DFT results

## hexagonal GaV4N3 (P63/mmc)
DFT (LDA) results
magnetization M: 0.00 μB per atom

## cubic K8SnBi4 (Fd-3m)
r²SCAN+rVV10 results
magnetization M: 0.00 μB per atom

## PbBiCrTiO6 (R3)
r²SCAN+U results
magnetization M: 0.00 μB per atom

## trigonal MgHfAuB3 (P-3m1)
DFT (r2SCAN) results
magnetization M: 0.00 μB per atom

## Y3NbO7 (C2221)
hybrid DFT (HSE06) results
magnetization M: 0.00 μB per atom

## GaAlF6 (P312)
PBE0 results
magnetization M: 0.00 μB per atom

## tetragonal MgIn8Pb2 (I4/mmm)
DFT (PBEsol) results
magnetization M: 0.00 μB per atom

## orthorhombic InGa4AlN6 (Pmm2)
DFT (r2SCAN) results
magnetization M: 0.00 μB per atom

## trigonal BaS2O6F2 (P-3m1)
DFT (r2SCAN) results
magnetization M: 0.00 μB per atom

## orthorhombic Y4PtS2 (Cmcm)
r²SCAN+rVV10 results
remark: the magnetic order is undecided
magnetization M: 0.06 μB per atom

## orthorhombic BaLa2O4 (Pnma)
DFT (r2SCAN) results
magnetization M: 0.00 μB per atom

## monoclinic Ca4Tm9H4O8F15 (P21/m)
DFT (r2SCAN) results
remark: 4f moments left out
magnetization M: 0.00 μB per atom

## BHF2 (Cmcm)
HSE06+D3 results
magnetization M: 0.00 μB per atom

## monoclinic Pb2Re2O9 (C2/c)
DFT (r2SCAN) results
magnetization M: 0.00 μB per atom

## monoclinic GaAl2P3 (Cc)
DFT (r2SCAN) results
magnetization M: 0.00 μB per atom

## triclinic LiCo(PO4)F (P-1)
r²SCAN+U results
magnetization M: 0.00 μB per atom

## Pd5CuBe3 (I4mm)
DFT (r2SCAN) results
magnetization M: 0.00 μB per atom

## NaLu6Bi2MgTe6 (P3m1)
DFT (r2SCAN) results
magnetization M: 0.00 μB per atom

## orthorhombic Ca2AgN (Cmcm)
DFT (PBEsol) results
magnetization M: 0.00 μB per atom

## orthorhombic BaGa2Si4 (Fddd)
DFT (r2SCAN) results
magnetization M: 0.00 μB per atom

## CoSbSe (P213)
DFT (r2SCAN) results
magnetization M: 0.00 μB per atom

## rhombohedral FePtO2 (R-3m)
r²SCANh results
remark: the magnetic order is undecided
magnetization M: 0.00 μB per atom

## Ta3Tc (P4/mmm)
DFT (r2SCAN) results
magnetization M: 0.00 μB per atom

## hexagonal LiPdBi (P63/mmc)
DFT (r2SCAN) results
magnetization M: 0.00 μB per atom